{"compound": "scandium gallium niobium oxide (ScGaNb2O8)", "space_group": "P-1, #2", "system": "(010) in-plane biaxial strain of +4.5%, no out-of-plane cell relaxation", "method": "r²SCAN", "remark": "doubtful", "mean electron mass [electron masses]": 1.97}
{"compound": "C12H8AgN5O3", "space_group": "C2, #5", "system": "under an applied pressure of 4.5 GPa", "method": "r²SCAN+rVV10", "mean electron mass [electron masses]": 1.69}
{"compound": "Ag3ClI2", "space_group": "Imm2, #44", "method": "SCAN+rVV10", "mean electron mass [electron masses]": 0.21}
{"compound": "Al3Ga5Se7S", "space_group": "P3m1, #156", "system": "sheared by +1.5% between the [11-20] and [0001] axes", "method": "r²SCAN+D3(BJ)", "mean electron mass [electron masses]": 0.28}
{"compound": "CdCu2SiS4", "space_group": "I-42m, #121", "method": "BLYP", "mean electron mass [electron masses]": 0.15}
{"compound": "TiSn3S7Se", "space_group": "R3m", "system": "-1% uniaxial strain along [0001]", "method": "r²SCAN", "mean electron mass [electron masses]": 0.56}
{"compound": "magnesium copper titanium oxide (MgCu2TiO4)", "space_group": "I-4, #82", "method": "HSE06", "mean electron mass [electron masses]": 0.54}
{"compound": "Zr3Sn2S3Se7", "space_group": "P3m1", "method": "rev-vdW-DF2", "mean electron mass [electron masses]": 0.44}
{"compound": "C24H56BiI9N4", "space_group": "P-1", "system": "+3% uniaxial strain along [010], other dimensions held", "method": "PBEsol", "remark": "doubtful", "mean electron mass [electron masses]": 4.23}
{"compound": "scandium indium nitride (Sc3InN4)", "space_group": "C2/c, #15", "system": "(001)-plane biaxial strain: +1.5%", "method": "r²SCAN", "mean electron mass [electron masses]": 0.44}
{"compound": "cesium potassium silver carbide (CsK2Ag3C6)", "space_group": "C2/m, #12", "method": "mBJ", "mean electron mass [electron masses]": 0.59}
{"compound": "lithium bismuth oxide (LiBiO3)", "space_group": "R3c, #161", "method": "r²SCAN", "mean electron mass [electron masses]": 0.49}
{"compound": "indium gallium aluminum arsenide (InGa2Al3As6)", "space_group": "P3m1, #156", "system": "+0.8% strain applied along the [11-20] axis", "method": "r²SCAN", "mean electron mass [electron masses]": 0.16}
{"compound": "calcium cadmium sulfide (CaCd2S3)", "space_group": "C2/m, #12", "system": "with the lattice vectors of CaMg2S3", "method": "LDA", "mean electron mass [electron masses]": 0.42}
{"compound": "Sc2Si4O11", "space_group": "P-1", "system": "-0.8% uniaxial strain along [100]", "method": "r²SCAN+rVV10", "mean electron mass [electron masses]": 1.40}
{"compound": "K2ZnSnSe4", "space_group": "I-42m", "method": "PBEsol", "remark": "doubtful", "mean electron mass [electron masses]": 0.45}